Computed values

clean GaN(101̄0) slab, C atom (bonded to H and 2 C, and to Ga of the surface) of intact adsorbed Pt(MeCp)Me3, θ = 1.01 nm⁻² / HSE06 ΔSCF on r2SCAN+rVV10 geometries (remark: its lab check passed, but had no case like this; partly dissociated, with a bond stretched by over 18%; at best metastable, as a reacted form is lower) / core-level C 1s binding energy (from the vacuum level of the adsorbate-free surface, calibrated to one measured line) 289.01 eV
B at the Σ9 (221)[1-10] symmetric tilt grain boundary in bcc W, one solute atom per 0.90 nm² / DFT-r2SCAN (remark: not checked against measurements) / free-surface segregation energy from an interstitial site in bulk W (negative if bound) (solute at its most stable site on either fracture surface) -2.86 eV
Si (Fd-3m), interstitial Mn at the 90° Shockley partial, Burgers vector 1/6⟨112⟩, line along ⟨110⟩, glide plane (111), core structure: glide set, with the single-period reconstruction, one defect per 15.4 Å of line / HSE06 on r2SCAN geometries (remark: not checked against measurements) / most stable charge state (at the core, Fermi level at mid-gap) 1 e / most stable charge state (in the bulk, Fermi level at mid-gap) 1 e / transition level above the bulk valence band (+1/-1, at the core) 0.87 eV / transition level above the bulk valence band (+2/+1, in the bulk) 0.40 eV / transition level above the bulk valence band (+1/0, in the bulk) 0.99 eV
amorphous In-Ga-Zn oxide (In:Ga:Zn = 2:1:3), O atom (bonded to 1 In and 3 Zn; 2.73 Å from the defect) at an O vacancy holding two H (charge +2; as one H on metal and a hydroxyl; the missing O was bonded to 3 In and 1 Zn; nearest metals In at 2.1 Å, In at 2.1 Å, Zn at 2.5 Å, In at 2.6 Å and Zn at 3.2 Å) / DFT-r2SCAN (remark: such values missed their lab check; a learned potential made the glass) / quadrupole coupling C_Q of ¹⁷O -0.80 MHz / field-gradient asymmetry η 0.72
displacement of 2 H₂O from aqueous [Mn(C₃H₂O₄)(H₂O)₄] by C₃H₂O₄²⁻ to form [Mn(C₃H₂O₄)₂(H₂O)₂]²⁻, ligand, in any protonation state: malonate / PBE0-D3(BJ)/SMD//B3LYP-D4 with no outer waters (remark: the same calculation in ωB97M-V/SMD missed its lab check; the method's mean absolute error on like measurements is 10.0 log units) / log10 of the binding constant at 25 °C 9.1
hafnium monocarbide (Fm3̄m), solute Zr atoms, chemical-potential range limited by precipitation of the pure elements or by vacancies forming spontaneously, without other compounds as competing phases / DFT-r2SCAN (remark: this method missed its lab check; this route is in doubt) / equilibrium activation energy of diffusion by Hf vacancies, from its most stable site (Hf-rich) 13.21 eV / equilibrium activation energy of diffusion by Hf vacancies, from its most stable site (C-rich) 11.77 eV
pristine Rh(111), Ti atom (bonded to 4 O, and to Rh of the surface) of intact adsorbed Ti(OMe)4, θ = 1.01 nm⁻² / RPBE ΔSCF on r2SCAN+rVV10 geometries (remark: its lab check passed, but had no case like this; its calibration, in a metal, may not carry over; less sure for a transition metal in a compound) / core-level Ti 2p3/2 binding energy (from the Fermi level, calibrated to one measured line) 455.32 eV
amorphous In-Ga-Zn oxide (In:Ga:Zn = 1:1:2), Ga atom (with a share of the trapped electrons; neighbours O at 1.92, 1.94 and 1.95 Å; nearest metal Zn at 2.51 Å; 1.69 Å from the defect) at an O vacancy holding one H (charge -1; as H on metal; the missing O was bonded to 1 Ga and 2 Zn; nearest metals Zn at 1.6 Å, Ga at 1.7 Å, Zn at 2.1 Å, Zn at 3.2 Å and Ga at 3.3 Å) / DFT-r2SCAN (remark: a learned potential made the glass; it may ionize in a larger cell; metals trap two of the electrons, and in HSE06 such forms are almost never as stable as charge +1) / gain of s electrons in the atom's sphere (relative to the same atom without the defect) 0.13
O diffusion along the Σ11 (113)[1-10] symmetric tilt grain boundary in fcc Au / DFT-r2SCAN (remark: this method missed its lab check) / segregation energy from its most stable site in bulk Au (negative if bound) -0.32 eV
amorphous mixed oxide of indium, gallium and zinc in the atomic proportions 4:1:1, O atom (bonded to 3 In; 3.95 Å from the defect) at interstitial H (charge -1; as H on metal; nearest metals Zn at 1.7 Å, In at 1.8 Å, Ga at 2.8 Å, In at 3.3 Å and In at 3.4 Å) / DFT-r2SCAN (remark: not checked against measurements; a learned potential made the glass; usually not the lowest form at this charge; without the cell's charged background, about 0.2 eV higher per unit of positive charge; with the core hole its sign may differ) / initial-state O 1s binding-energy shift (relative to its element's mean in the defect-free film) -0.05 eV / initial-state O 1s binding-energy shift (relative to the same atom without the defect) 0.03 eV
2H-aluminium nitride, Ca–H complex (Ca_Al–Hᵢ), M_tot = 0 μ_B at q = 0, M_tot = 1 μ_B at q = -1, metastable state at q = -1 / DFT-HSE06 (remark: one charge is never the lowest (negative U); one vibration describes it poorly; from an extrapolated curve; such barriers missed their lab check, and real ones can be far lower) / classical capture barrier from the configuration-coordinate curves (electron capture at charge 0) 0.64 eV
the gas-phase ligand exchange AlH(CH3)2 + Al(N(CH3)2)3 → AlH(N(CH3)2)(CH3) + Al(N(CH3)2)2(CH3) / r2SCAN-D4//ωB97X-D3(BJ) (remark: not checked against measurements) / reaction enthalpy at 298 K -20.6 kJ/mol